Calculated properties

| Crystal | Space group | Case | Functional | Result |
|---|---|---|---|---|
| rhombohedral InAlO$_3$ | #155 | +2.25% axial strain in the [0001] direction | DFT-PBEsol | mean transverse strain ε$_{trans}$ -0.507 % |
| monoclinic AuCu$_3$Ge$_4$ | #10 | +1.5% axial strain in the [100] direction | DFT-PBEsol | longest Ge–neighbour distance in the first coordination sphere 2.656 Å; mean transverse strain ε$_{trans}$ -0.433 % |